formula, space group, system, functional, remark, result
polar orthorhombic hafnium dioxide, "Pca21, #29", "O_i defect, charge -1, spin 1/2, about C1 symmetry, nucleus: Hf with 8 O at 2.06 to 2.49 Å, 2.1 Å from the atom with the most spin", DD-PBE0 on HSE06 geometries, this charge is never the stable one; the electron may be partly the host's own; the isotropic part lacks core polarization, ¹⁷⁷Hf isotropic hyperfine parameter a_iso -24.4 MHz; ¹⁷⁷Hf anisotropic hyperfine parameter b (A∥ = a + 2b) 0.89 MHz
Si27C18O45H54 model of organosilicate glass (SiCOH) with a methyl-to-silicon ratio of 2:3, -, "reaction Si-O + NH3 → Si-NH2 + H-O of one molecule with one Si-O bond, at one 1.63 Å bond picked as typical, with the attacked Si bonded to 3 O and 1 C, and the leaving O to 2 Si at an angle of 148° to the bond", r2SCAN on r2SCAN+rVV10 geometries, "barely checked against measurements; the glass is a bond-switching model; probably about 0.2 eV too low, to judge by coupled cluster on molecules", transition-state energy relative to the gas-phase molecule and pristine glass 1.93 eV; transition-state energy above the molecule's lowest state beside the bond 1.91 eV
"AlN(0001), with NH2 on three in four of the top Al atoms and NH3 on the rest", -, "dimethylbis(methylcyclopentadienyl)hafnium adsorbed, 1.00 nm² cell, gas at 10 Pa", transition-state theory on ωB97M-V//r2SCAN+rVV10, not checked against measurements; the polar slab has an unscreened field, "log10 of the fractional coverage of physisorbed or chemisorbed intact molecules in equilibrium with the gas at 250 °C, not counting reactions -6.4"
an isolated pair of neutral W atoms, -, "lowest electronic state found, relative to the separate atoms", scalar-relativistic Hartree-Fock, "not checked against measurements; lacks spin-orbit coupling, which matters here", pair potential V(r) at r = 1.8 Å 5.563 eV; pair potential V(r) at r = 2 Å 2.446 eV
CH3CC adsorbed on Mo(110), -, -, rev-vdW-DF2, -, closest C(ads)–Mo(surf) contact 2.02 Å; maximum C–C bond distance in the adsorbate 1.51 Å; intra-adsorbate C–H bond length 1.10 Å
NbP, I41md, "free-standing 0.67 nm thick (100) film, 4 atomic layers", PBEsol + non-self-consistent spin-orbit coupling on rescaled r2SCAN geometries, -, density of states at the Fermi level 0.634 states/(eV atom)
cyclo[CCCHCHCH]* → CHCHCHCC* on the Al-terminated (100) slab of RuAl, -, -, optB88-vdW//rev-vdW-DF2, the same calculation in rev-vdW-DF2 missed its lab check, forward activation barrier from the adsorbed reactant 1.77 eV
Heusler MgNi2In, "Fm-3m, #225", -, LAK, not checked against measurements, ρ₀λ figure of merit in the constant-mean-free-path approximation 7.66 ×10⁻¹⁶ Ω m²
"methylated amorphous SiO2 (a model of SiOCH), with 2.8 Si-CH3 and 1.4 OH per nm²", -, "tris(acetylacetonato)ruthenium adsorbed on a full inhibitor layer of acetic acid (bound by AcOH + OH* → C2H3O2* + H2O; 0.7 per nm²), 1.45 nm² cell", r2SCAN+rVV10, not checked against measurements; crowded by its periodic images; one patch of a glass that a learned potential made; the slab may have a lower form, molecular ΔE_ads (negative for binding) -1.03 eV
amorphous InGaZnO4 quenched at 270 K/ps, -, "O atom (bonded to 2 In, 1 Ga and 1 Zn; 3.61 Å from the defect) at interstitial H (charge -1; as a hydroxyl; nearest metals Ga at 2.4 Å, In at 2.5 Å, Zn at 2.6 Å, In at 2.7 Å and Zn at 2.7 Å)", DFT (r2SCAN), "such values missed their lab check; a learned potential made the glass; it may ionize in a larger cell; metals trap two of the electrons, and in HSE06 such forms are almost never as stable as charge +1; includes a lasting rearrangement of the glass", electric quadrupole coupling constant C_Q of the O-17 nucleus -1.32 MHz; electric field gradient asymmetry parameter 0.69
"(Sc_Al, V_N) defect pair at the 180° domain wall parallel to (21-30) in hexagonal wurtzite AlN", -, "an IDB* with a kink every 2½ cells, whose step moves those kinks, charge +1, defect at (0.333, 0.667, 0) and (0.333, 0.667, 0.5) of the non-polar parent's cell, one defect per 82 Å² of wall", r2SCAN on r2SCAN+rVV10 geometries, "not checked against measurements; uncorrected for its images' field, which can attract the wall", activation energy for the domain wall to step through the defect (easier direction) 0.605 eV; energy barrier for the domain wall to step through the defect in the harder direction 0.623 eV; highest overall energy barrier for domain-wall motion past the defect in the easier direction 1.241 eV; highest overall energy barrier for domain-wall motion past the defect in the harder direction 1.581 eV
WSi2, I4/mmm, interstitial O, DFT (PBEsol), not checked against measurements, "formation energy relative to the most stable O site in the extreme W-rich limit, where a native defect has zero formation energy 1.29 eV; formation energy relative to the most stable O site in the extreme Si-rich limit, where a native defect has zero formation energy 3.14 eV; formation energy relative to the most stable O site, at the midpoint of the chemical potential range 0.51 eV"
In2O3 in the amorphous phase, -, "In atom (bonded to 6 O; 2.73 Å from the defect) at interstitial H (charge +1; as a hydroxyl; nearest metals In at 2.5 Å, In at 2.6 Å, In at 2.7 Å, In at 2.7 Å and In at 2.7 Å)", DFT (r2SCAN), "not checked against measurements; a learned potential made the glass; without the cell's charged background, about 0.2 eV higher per unit of positive charge; with the core hole its sign may differ", initial-state In 1s binding energy relative to the average for indium in the defect-free film -0.01 eV; initial-state In 1s core-level binding energy shift relative to the same atom in the defect-free structure 0.19 eV
bare amorphous Al2O3, -, "surface Al atom (bonded to 5 O; 2.4 Å below the adsorbate-free surface's top heavy atom) beside reacted AlMe2Cl (split into C2H6Al (on Al and O) and Cl (on Al)), coverage 0.90 per nm²", r2SCAN ΔSCF on r2SCAN+rVV10 geometries, "its lab check passed, but had no case like this; one small patch, and a learned potential made the glass; other products may be lower", ΔBE(Al 2p3/2) vs. the substrate peak 0.04 eV; initial-state Al 2p3/2 chemical shift referenced to the substrate signal -0.07 eV; Al 2p3/2 core-level shift from the substrate line (final-state part only) 0.11 eV
"Ru(0001), with a quarter layer of O in hcp hollows (2×2)", -, "C atom (bonded to H, 2 C and Ru; one of 9 alike) of intact adsorbed RuCp2, coverage 0.99 per nm²", r2SCAN+rVV10, -, C-H bond distance 1.08 Å; C–C bond length 1.43 Å; C-Ru bond distance 2.17 Å; z coordinate relative to the highest non-hydrogen atom of the slab without adsorbate 4.8 Å
"RhCl(CO)2 adsorbed at the Si-terminated (011) face of MnP-structured RhSi, with axes b < a < c", -, -, RPBE//rev-vdW-DF2, the same calculation in rev-vdW-DF2 missed its lab check, "adsorbate binding energy (negative = attractive) -2.00 eV; formation energy referenced to solid Rh and gas-phase CH4, H2O, HCl and H2 2.64 eV"
TaSi2, P6222, Ge migration by the interstitial mechanism, optB86b-vdW on r2SCAN geometries, not checked against measurements, "migration barrier Em (∥ [001]) 0.83 eV; activation energy for migration in three dimensions 1.21 eV; dissolution energy of Ge at the rate-limiting saddle point (reference: bulk germanium) 5.33 eV; energy of the true interstitial relative to the lowest-energy configuration, in which it occupies a host site 0.45 eV; migration barrier for purely interstitial diffusion, without occupying a host lattice site 1.57 eV"
H/Si(100)-(2×1) at one H per dimer atom, -, "reaction Mo(MeCp)(CO)2(NO) → Mo(CO)2(NO)* + MeCp* (opening one of the surface's Si-Si bonds; Mo(MeCp)(CO)2(NO) = dicarbonyl(methylcyclopentadienyl)(nitrosyl)molybdenum), 1.18 nm² cell", rev-vdW-DF2//r2SCAN+rVV10, not checked against measurements, reaction energy from the separated reactants to the adsorbed products 1.75 eV
Ru_n cluster (n = 4) adsorbed on a 1T-phase SnS2 monolayer, -, "lowest form found, unreacted with the surface", r2SCAN+rVV10, this method missed its lab check; rests on an intact structure that is metastable against reacting with the surface; the flat form isn't level, Eb = [n E_adatom/slab − E_cluster/slab − (n − 1) E_slab]/n 0.30 eV; energy per atom relative to the bulk metal 1.57 eV; Eb = (E_slab + n E_atom − E_cluster/slab)/n 5.10 eV
the gas-phase dissociative ionization e⁻ + W(O)H2 → W(O)H + H⁺ + 2 e⁻, -, -, CCSD(T)//ωB97X-D3(BJ), not checked against measurements; some of this molecule's thresholds have a large triples correction, 0 K thermochemical threshold energy 16.91 eV
layered hexagonal (held flat) AlN with Sc on 8.33% of the cation sites, -, "clamped to the wurtzite phase's (0001) plane at -1% biaxial strain, one quasi-random Al44Sc4N48 cell", DFT (r2SCAN), not checked against measurements, total energy difference with respect to the wurtzite-phase film 465.0 meV per formula unit
elementary step C2H4* + * → CH2CH* + H* on Mo5Si3(110) with Si termination, -, -, rev-vdW-DF2, -, "C-H bond length in the transition state (breaking bond) 1.65 Å; imaginary frequency of the transition state (magnitude, rigid slab) 993 cm-1; net charge on the adsorbate at the saddle point (Bader partitioning) -1.53 e; ZPE correction to the forward barrier -0.15 eV"
N_O defect in a Mo(110)/m-HfO2(010)/Mo(110) MIM structure with 5.6 additional O atoms per nm², -, "1.7 Å from the electrode's outer plane at interface 1, at a site bonded to 2 Hf + 1 Mo, 9.4×10¹³ per cm²", DFT (r2SCAN), one site in one model; not checked against measurements, "formation energy with EF at the electrode Fermi level, relative to N2 and O2 molecules 3.06 eV"
β-Si3N4(0001) facet functionalized with F at 6.0/nm² and NH at 6.0/nm², -, "etch step (*N)SiF3 + *Si-F → *N-*Si + SiF4(g), where the two that stay were already bonded before the step (SiF4 leaving, with a neighbour's F; once the site has reacted with 2 HF), 1.50 nm² cell", rev-vdW-DF2//r2SCAN+rVV10, r2SCAN+rVV10 missed its lab check on desorption, reaction energy including product desorption 2.78 eV